Computed values

Compound  Symmetry  System  Functional  Remark  Maximum atom-resolved spin moment [μB]
NdBr3  Cmcm  sheet, 1 layer  rVV10+U  -  2.883
rubidium rhenium bromide (Rb2ReBr6)  Fm-3m, No. 225  -  PBEsol  not the ground state  2.035
scandium iridium oxide (Sc6IrO12)  R-3, No. 148  -  optB88-vdW  -  1.529
lithium manganese bromide (Li2MnBr4)  Cmmm, No. 65  -  mTASK  -  4.675
Ca3InN3  Cmcm  neutral N interstitial, 28-atom cell  HSE06  doubtful: the result may have an error that comes from the set-up or the analysis  0.151
Cu3CaSi3GeO12  R-3, No. 148  -  LDA  -  0.584
CoNiCuAl3 intermetallic  P4mm, No. 99  (110) face, thickness t = 6.1 Å  r2SCAN  doubtful  1.142
manganese hafnium tin oxide (Mn2HfSnO6)  R3, No. 146  -  LDA+U  -  4.523